DFT results

Formula  Space group  Case  Functional  Remark  Density of states within about 0.4 eV of the Fermi level [states/eV per atom]
LaScNi2Sn2  #164  arsenic at the tin position (As_Sn), 25% As  GAM  -  0.751
ordered W3Se1.5S0.5  #38  -  rev-vdW-DF2  -  0.787
Zr5Sn3C  #193  neutral antisite tin on the zirconium sublattice (Sn_Zr) (8-fold site), 36-atom cell  hybrid DFT (HSE06)  doubtful: the average over energy may be far from the value at the Fermi level itself, and can even change the other way  0.384
Mg2PdAu4Zn  P4/mmm  -  DFT (r2SCAN)  -  0.287
Ta3Pd  #223  neutral palladium vacancy (V_Pd), 32-atom cell  r2SCAN-L  -  0.963
Ti2Ni2Al  #127  cobalt at the nickel position (Co_Ni), 1 in 12  DFT (r2SCAN)  -  0.618
pentatantalum trisilicide  #69  cadmium at the tantalum position (Cd_Ta) (4-fold site), 1 in 20  DFT (PBEsol)  -  0.383
Pt4Pd3Sb  #12  tin at the antimony position (Sn_Sb), 1 in 4  DFT (PBEsol)  doubtful: the k-mesh, or the interpolation on it, may be too coarse  0.991
Mg2RhAl3  #194  -  OFR2  -  0.384
Nb2W2S7Te  #156  antimony at the niobium position (Sb_Nb) (3-fold site), 25% Sb  OFR2  -  0.381
perovskite LiNiH3  -  -  M11-L  -  0.171
Sr2Zn4AlGe3  #115  -  BEEF-vdW  -  0.235
PdZn5  #189  neutral zinc vacancy (V_Zn) (next to 2 Pd and 10 Zn), 36-atom cell  HISS  -  0.224
ordered Sn0.6Ge0.4  #22  silicon at the tin position (Si_Sn) (site 2 of 3), 1 in 18  DFT (r2SCAN)  -  0.059
La4InSnGe4  #83  -  hybrid DFT (HSE06)  -  0.339
D024 TiPt3  #194  -  DFT (r2SCAN)  -  0.503